First-principles data

| crystal | space group | system | theory | remark | result |
|---|---|---|---|---|---|
| PdK2As2 | Cmcm | (100) slab, 9.9 Å thick layer | PBE | - | avg. NN distance r_NN 2.808 Å; slab thickness between the outermost nuclei 9.027 Å; minimum atomic pair distance r_min 2.460 Å |
| ReSSe | R3m | sheet, 3 layers | PBE+D3(BJ) | - | avg. NN distance r_NN 2.440 Å; thickness t measured between outermost atomic centres 16.18 Å; mean interlayer spacing ⟨d⟩ 6.386 Å |
| Al2RhCo | P4/mmm | (110) slab, 4.2 Å thick layer | PBE | - | avg. NN distance r_NN 2.473 Å; slab thickness between the outermost nuclei 2.270 Å; minimum atomic pair distance r_min 2.450 Å |
| ordered Hf0.5Zr0.5O2 | C2/m | (100) slab, 11.8 Å thick layer | PBE | doubtful: the cell's symmetry or starting geometry may have kept it from a lower structure | avg. NN distance r_NN 2.150 Å; slab thickness between the outermost nuclei 10.44 Å; minimum atomic pair distance r_min 2.119 Å |
| ScNbC2 | R-3m | (11-20) surface, 4.8 Å film | PBE | - | avg. NN distance r_NN 2.174 Å; slab thickness between the outermost nuclei 3.161 Å; minimum atomic pair distance r_min 2.130 Å |
| IrPd | R-3m | (11-20) surface, 9.5 Å film | PBEsol | - | avg. NN distance r_NN 2.636 Å; slab thickness between the outermost nuclei 8.234 Å; minimum atomic pair distance r_min 2.567 Å |
| α-quartz SiO2 | P3_221 | (0001) slab, 12.7 Å thick layer | r2SCAN | - | avg. NN distance r_NN 1.592 Å; slab thickness between the outermost nuclei 11.85 Å; minimum atomic pair distance r_min 1.513 Å |
| V2Nb2CN3 | Imm2 | (100) slab, 5.7 Å thick layer | PBEsol | - | avg. NN distance r_NN 1.999 Å; slab thickness between the outermost nuclei 4.339 Å; minimum atomic pair distance r_min 1.885 Å |
| Co2MoB4 | Immm | (001) slab, 18.5 Å thick layer | r2SCAN | - | avg. NN distance r_NN 1.926 Å; slab thickness between the outermost nuclei 16.78 Å; minimum atomic pair distance r_min 1.784 Å |
| PbAu2BaO4 | C2/m | (010) slab, 9.5 Å thick layer | PBE | - | avg. NN distance r_NN 2.091 Å; slab thickness between the outermost nuclei 7.722 Å; minimum atomic pair distance r_min 1.947 Å |
| Al4Ag3 | C2/m | (100) slab, 11.4 Å thick layer | PBEsol | - | avg. NN distance r_NN 2.695 Å; slab thickness between the outermost nuclei 10.29 Å; minimum atomic pair distance r_min 2.648 Å |
| PtPdSi2 | Pmn21 | (100) surface, 3.5 Å film | PBEsol | - | avg. NN distance r_NN 2.411 Å; slab thickness between the outermost nuclei 2.550 Å; minimum atomic pair distance r_min 2.411 Å |
| TiHfN | Cmmm | (010) slab, 11.2 Å thick layer | PBEsol | - | avg. NN distance r_NN 2.113 Å; slab thickness between the outermost nuclei 10.31 Å; minimum atomic pair distance r_min 2.069 Å |
| Ge2BiSbTe5 | Cm | (010) slab, 12.3 Å thick layer | PBE | - | avg. NN distance r_NN 2.830 Å; slab thickness between the outermost nuclei 10.04 Å; minimum atomic pair distance r_min 2.744 Å |
| ReNbGe4 | C2/m | (100) slab, 4.1 Å thick layer | PBEsol | - | avg. NN distance r_NN 2.643 Å; slab thickness between the outermost nuclei 2.645 Å; minimum atomic pair distance r_min 2.619 Å |
| Sn3SSe5 | P31m | sheet, thickness of 2 layers | r2SCAN+D3(BJ) | - | avg. NN distance r_NN 2.655 Å; thickness t measured between outermost atomic centres 9.386 Å; mean interlayer spacing ⟨d⟩ 6.218 Å |
| LaCuOSe | P4/nmm | (100) surface, 8.0 Å film | PBEsol | - | avg. NN distance r_NN 2.322 Å; slab thickness between the outermost nuclei 6.190 Å; minimum atomic pair distance r_min 2.252 Å |
| alpha-Ti | P63/mmc | (0001) surface, 11.5 Å film | PBEsol | - | avg. NN distance r_NN 2.745 Å; slab thickness between the outermost nuclei 8.955 Å; minimum atomic pair distance r_min 2.710 Å |
| Pd2CaGe2 | I4/mmm | (100) slab, 4.4 Å thick layer | PBE | - | avg. NN distance r_NN 2.569 Å; slab thickness between the outermost nuclei 2.655 Å; minimum atomic pair distance r_min 2.486 Å |
| Al2Ga2SiO8 | C2/m | (001) slab, 22.5 Å thick layer | PBE | - | avg. NN distance r_NN 1.820 Å; slab thickness between the outermost nuclei 21.91 Å; minimum atomic pair distance r_min 1.742 Å |
| Be3HgS2Se2 | R3m | (11-20) surface, 3.6 Å film | PBEsol | - | avg. NN distance r_NN 2.118 Å; slab thickness between the outermost nuclei 2.981 Å; minimum atomic pair distance r_min 1.996 Å |
| Ga3AsSb2 | I-4m2 | (100) slab, 4.2 Å thick layer | PBEsol | - | avg. NN distance r_NN 2.514 Å; slab thickness between the outermost nuclei 3.148 Å; minimum atomic pair distance r_min 2.392 Å |
| tetragonal InAgSe2 | - | (110) slab, 8.8 Å thick layer | PBE | - | avg. NN distance r_NN 2.591 Å; slab thickness between the outermost nuclei 7.493 Å; minimum atomic pair distance r_min 2.525 Å |
| Sn2Ni2TiHf | Pmn2_1 | (110) slab, 11.5 Å thick layer | PBE | - | avg. NN distance r_NN 2.542 Å; slab thickness between the outermost nuclei 10.77 Å; minimum atomic pair distance r_min 2.421 Å |